Simulation summary

Formula  Symmetry  Theory  ⟨d_NN⟩ (Gd site, 8-fold coordination) [Å]
GdO4Sr  Cm  DFT (PBEsol)  2.451